{"compound": "6H-Ba4Ta2O9", "space_group": "#176", "system": "sodium substitutional on barium (site 2 of 3), 1 of 8 replaced", "method": "r²SCAN", "remark": "doubtful", "total spin moment ms of the cell [Bohr magnetons]": 1, "highest spin magnetic moment among all atomic sites [Bohr magnetons]": 0.106}
{"compound": "CaHCl2", "space_group": "P-1", "system": "Se substituting for Cl (site 1 of 2), 1 in 20", "method": "r²SCAN", "remark": "doubtful: the cell isn't fully relaxed", "total spin moment ms of the cell [Bohr magnetons]": 1, "highest spin magnetic moment among all atomic sites [Bohr magnetons]": 0.713}
{"compound": "ZrGe2O6", "space_group": "#15", "system": "yttrium substitutional on zirconium, 1 of 4 replaced", "method": "GGA-PBEsol", "total spin moment ms of the cell [Bohr magnetons]": 1, "highest spin magnetic moment among all atomic sites [Bohr magnetons]": 0.175}
{"compound": "Ga7As3Sb4", "space_group": "Cm", "system": "neutral Sb-on-Ga antisite (site 4 of 7), 42-atom cell", "method": "LDA", "remark": "doubtful", "total spin moment ms of the cell [Bohr magnetons]": 0.151, "highest spin magnetic moment among all atomic sites [Bohr magnetons]": 0.041}
{"compound": "K3TaSe2Po2", "space_group": "#42", "system": "tungsten substitutional on tantalum, 1 of 4 replaced", "method": "vdW-DF-cx", "total spin moment ms of the cell [Bohr magnetons]": 1, "highest spin magnetic moment among all atomic sites [Bohr magnetons]": 0.662}
{"compound": "Ca2SnO4 (dicalcium stannate)", "space_group": "#55", "system": "vanadium substitutional on tin, 1 of 4 replaced", "method": "GGA-PBEsol", "total spin moment ms of the cell [Bohr magnetons]": 1, "highest spin magnetic moment among all atomic sites [Bohr magnetons]": 0.794}
{"compound": "Ga8PAs4Sb3", "space_group": "#160", "system": "neutral antimony vacancy (site 2 of 3), 48-site supercell", "method": "GGA-PBEsol", "remark": "doubtful", "total spin moment ms of the cell [Bohr magnetons]": 0.365, "highest spin magnetic moment among all atomic sites [Bohr magnetons]": 0.035}
{"compound": "Sr3CaIrO6", "space_group": "#167", "system": "sulfur substitutional on oxygen, 1 of 24 replaced", "method": "r²SCAN+D3(BJ)", "total spin moment ms of the cell [Bohr magnetons]": 4, "highest spin magnetic moment among all atomic sites [Bohr magnetons]": 0.534}
{"compound": "NaSnGaF6", "space_group": "P312", "system": "neutral Cu interstitial, 27-atom cell", "method": "r²SCAN", "total spin moment ms of the cell [Bohr magnetons]": 1, "highest spin magnetic moment among all atomic sites [Bohr magnetons]": 0.449}
{"compound": "TiVO3", "space_group": "#148", "system": "cobalt substitutional on titanium, 1 of 8 replaced", "method": "GGA-PBEsol", "remark": "doubtful", "total spin moment ms of the cell [Bohr magnetons]": 0.458, "highest spin magnetic moment among all atomic sites [Bohr magnetons]": 1.513}
{"compound": "MgCdZn6S8", "space_group": "#111", "system": "bismuth substitutional on zinc (site 1 of 3), 1 of 12 replaced", "method": "HSE", "total spin moment ms of the cell [Bohr magnetons]": 1, "highest spin magnetic moment among all atomic sites [Bohr magnetons]": 0.285}
{"compound": "AuIn2", "space_group": "Fm-3m", "system": "Ru substituting for In, 12.5% Ru", "method": "r²SCAN+rVV10", "remark": "doubtful", "total spin moment ms of the cell [Bohr magnetons]": 1.988}
{"compound": "WCl4 (tungsten(IV) chloride)", "space_group": "#12", "system": "neutral chlorine vacancy (site 2 of 3), 40-site supercell", "method": "r²SCAN+rVV10", "total spin moment ms of the cell [Bohr magnetons]": 1, "highest spin magnetic moment among all atomic sites [Bohr magnetons]": 0.495}
{"compound": "FeAlO4", "space_group": "#109", "system": "neutral oxygen vacancy (next to 2 Al and 1 Fe), 36-site supercell", "method": "GGA-PBEsol", "remark": "not the ground state", "total spin moment ms of the cell [Bohr magnetons]": 18, "highest spin magnetic moment among all atomic sites [Bohr magnetons]": 2.707}
{"compound": "Ca2TeCl2", "space_group": "#164", "system": "bromine substitutional on tellurium, 1 of 6 replaced", "method": "HLE17", "remark": "doubtful", "total spin moment ms of the cell [Bohr magnetons]": 1.007}
{"compound": "Sc2H2ClBr3", "space_group": "P3m1", "system": "neutral Sc vacancy (site 1 of 2), 32-atom cell", "method": "TM", "total spin moment ms of the cell [Bohr magnetons]": 1, "highest spin magnetic moment among all atomic sites [Bohr magnetons]": 0.198}